RuAg3Cl8 (C222, no. 21) by r²SCAN+rVV10 -> magnetic moment on the ruthenium atom 1.15 Bohr magnetons
Sc$_3$NiRh$_2$Ga$_3$ (P$\bar{6}$2m, hexagonal) by DFT-r2SCAN -> λ$_{dip}$ (reflectance) 640 nm, minimum reflectance of the dip 45 %
Y(SeO$_3$)Cl (Pnma, orthorhombic) by DFT-r2SCAN -> Y-site V$_{zz}$ -5.92 ×10²¹ V/m², yttrium electric field gradient (EFG) asymmetry parameter 0.43, Se-site V$_{zz}$ -36.0 ×10²¹ V/m², selenium electric field gradient (EFG) asymmetry parameter 0.17, Cl-site V$_{zz}$ 5.50 ×10²¹ V/m², chlorine electric field gradient (EFG) asymmetry parameter 0.33
YCu$_4$Al$_8$ (I4/mmm, tetragonal) by DFT-r2SCAN -> shear modulus μ 72.5 GPa, Young's modulus 179 GPa, Poisson's ratio 0.24, crystallographic density D$_x$ 4.77 g/cm3, bulk modulus B 114 GPa, A$_U$ 0.03
Cd2PtPuO6 (C2/m) by DFT-r2SCAN -> electron m* (∥ b) 23 m_e, electron effective mass in a direction tilted 20 degrees from the a axis 25 m_e
Mg2Be3(PO4)3(OH)·6H2O (P63) by DFT-r2SCAN -> E$_f$ -1.96 eV/atom
TlPuV$_2$O$_8$ (C2/m, monoclinic) by DFT-HSE06 -> computed band gap 2.57 eV
SmTl2P2S7 (C2/c, no. 15) by r²SCAN+rVV10 -> VBM-referenced center of mass of the occupied S 3p partial DOS -2.26 eV
PdAu$_6$Zn$_5$ (Cmmm, orthorhombic) by DFT-r2SCAN -> C11 179 GPa, C12 96.2 GPa, C13 135 GPa, C22 158 GPa, C23 120 GPa, C33 136 GPa
LaCuAsO (P4/nmm, tetragonal) by DFT-r2SCAN (remark: metallic, and in good metals electrons carry most of the heat) -> B/G ratio 2.01, longitudinal wave velocity 4.54 km/s, transverse speed of sound 2.48 km/s, Debye velocity 2.77 km/s, Debye temp. 315 K, κ$_{min}$ 0.77 W m⁻¹ K⁻¹
CaLaMg$_6$ (Amm2, orthorhombic) by DFT-r2SCAN -> C44 14.0 GPa, C55 15.8 GPa, C66 22.6 GPa
Ag$_2$GaBi (R$\bar{3}$m, rhombohedral) by DFT-r2SCAN -> Fermi-level density of states 0.35 per eV per atom
LaAu$_4$Ga$_4$ (P4$_2$/nmc, tetragonal) by DFT-r2SCAN -> Ga 4s electron count per atom (filled states) 1.2, normalized first moment of the occupied Ga 4s projected density of states about E$_F$ -6.79 eV, Ga 4p electron count per atom (filled states) 2.3, normalized first moment of the occupied Ga 4p projected density of states about E$_F$ -3.73 eV
MgTiRuRh (F-43m) by DFT-r2SCAN -> C11 302 GPa, C12 119 GPa, C44 73.5 GPa
chromium ditelluride (CrTe$_2$) (Cmce, orthorhombic) by r²SCAN+rVV10 -> Cr–Te nearest-neighbor distance 2.69 Å
K$_2$NpMoO$_6$ (I4/mmm, tetragonal) by r²SCAN+U -> magnitude of e²qQ/h at the Mo site 3.48 MHz, highest NQR transition frequency for Mo 1.05 MHz
SrCa$_2$MgNi (P4/mmm, tetragonal) by DFT-r2SCAN -> Sr-site V$_{zz}$ -0.73 ×10²¹ V/m², strontium electric field gradient (EFG) asymmetry parameter 0.00, magnitude of e²qQ/h at the Sr site 5.39 MHz, highest NQR transition frequency for Sr 0.898 MHz, Ca-site V$_{zz}$ -3.29 ×10²¹ V/m², calcium electric field gradient (EFG) asymmetry parameter 0.11
Sb$_4$As$_3$ (R$\bar{3}$m, rhombohedral) by r²SCAN+rVV10 -> resistivity–mean free path product along the worst axis 88.8 ×10⁻¹⁶ Ω m²
UCs2Se2Br2 (I4/mmm, no. 139) by r²SCAN+rVV10 shifted to the HSE06 gap -> n(0) 2.05, ion-clamped dielectric constant 4.20, index of refraction n for 589 nm light 2.44, long-wavelength Δn 0.280, Δn(589 nm) 0.780, E$_{onset}$ (direct absorption, α = 1/μm) 2.09 eV
Rb2CoCrSe4 (Fddd) by r²SCAN+rVV10 -> electron effective mass 3.90 m_e
bcc chromium metal by DFT-r2SCAN -> d$_{NN}$(Cr–Cr) 2.56 Å
Rb$_2$CdNp$_3$O$_{12}$ (P$\bar{1}$, triclinic) by r²SCAN+U -> convex hull distance ΔE$_{hull}$ 71 meV/atom, crystallographic density D$_x$ 5.87 g/cm3
La2Rh3PtGa4 (P-4m2) by DFT-r2SCAN -> mean Bader atomic volume of lanthanum 21.1 Å^3, mean Bader atomic volume of rhodium 21.6 Å^3, mean Bader atomic volume of platinum 22.7 Å^3, mean Bader atomic volume of gallium 14.9 Å^3
Cu2CdSnS4 (Pmn21) by r²SCAN shifted to the HSE06 gap -> n(0) 2.78, ion-clamped dielectric constant 7.72, index of refraction n for 589 nm light 2.92, long-wavelength Δn 0.158, Δn(589 nm) 0.207, E$_{onset}$ (direct absorption, α = 1/μm) 1.16 eV